Simulation summary

r2SCAN+rVV10 gives the etch step *NH2 + *NH → *N + NH3(g) (NH3 forming from NH2 and a neighbouring NH; once the site has reacted with 3 HCl) on clean ZrN(100) (1.36 nm² surface cell) (remark: its electronic state is in doubt; the saddle covers only a later part of the step) a N-H distance at the transition state (a bond that the reaction forms) of 1.41 Å, a N-H distance at the transition state (a bond that the reaction breaks) of 1.23 Å, a N-Zr distance at the transition state (a bond that the reaction breaks, shorter of two) of 2.27 Å, a N-Zr distance at the transition state (a bond that the reaction breaks, longer of two) of 3.97 Å and a lower bound on the transition state's imaginary frequency of 1148 cm-1.